Calculations on the reaction HCHO* → CH2* + O* on Rh(111) precovered with 1.9 (MeCp) per nm² (1.57 nm² cell) with r2SCAN+rVV10//rev-vdW-DF2 (remark: the same calculation in rev-vdW-DF2 missed its lab check on clean surfaces' barriers; any barrier to entering the layer is left out; the slab's lower magnetic state isn't used) yield an apparent activation energy relative to the gas-phase reactant of -0.22 eV.
With optB88-vdW//rev-vdW-DF2, we obtain for MoH2Cp2* → MoH2(Cp)* + (Cp)* on Mo(321) precovered with 10.8 O per nm² (surface cell area 1.67 nm²) (remark: the same calculation in rev-vdW-DF2 missed its lab check on clean surfaces' barriers; the saddle has no imaginary mode on a rigid slab) an apparent activation energy relative to the gas-phase reactant of -2.00 eV and a ΔEa,app (covered − clean), with gas-phase reference states of 2.34 eV.
Calculations on the surface reaction Ir(hfac)(CO)2* -> Ir(CF3C(O)CC(CF3)O)(CO)2* + H* over the (111) facet of Ir precovered with 4.3 C2H5 per nm² (1.61 nm² cell, hfac: hexafluoroacetylacetonate) with r2SCAN+rVV10//rev-vdW-DF2 (remark: the same calculation in rev-vdW-DF2 missed its lab check on clean surfaces' barriers; the barrier may be too high, as the path starts above the reactants' lowest state; any barrier to entering the layer is left out) yield an apparent activation energy relative to the gas-phase reactant of -1.03 eV.
Calculations on the reaction CH3OH* → CH2OH* + H* on Ru(0001) precovered with 1.3 dmbd per nm² (1.59 nm² cell, dmbd: 2,3-dimethylbutadiene) with rev-vdW-DF2 (remark: this method missed its lab check on clean surfaces' barriers; any barrier to entering the layer is left out) yield an apparent activation energy relative to the gas-phase reactant of 0.05 eV.